DFT results

Compound & Functional & Remark & Adatom hop rate per path along the second-easiest diffusion direction at 25 °C [s⁻¹] & Adatom hop rate per path along the second-easiest diffusion direction at 100 °C [s⁻¹] & Adatom hop rate per path along the second-easiest diffusion direction at 250 °C [s⁻¹] & Adatom hop rate per path along the second-easiest diffusion direction at 400 °C [s⁻¹] \\
\hline
Na monomer on bare AlN(10-10) & transition-state theory on HSE06//r²SCAN+rVV10 with r²SCAN+rVV10's prefactor & the same calculation in r2SCAN+rVV10 missed its lab check on barriers & 14 & 3800 & 2.2e+06 & 7.6e+07 \\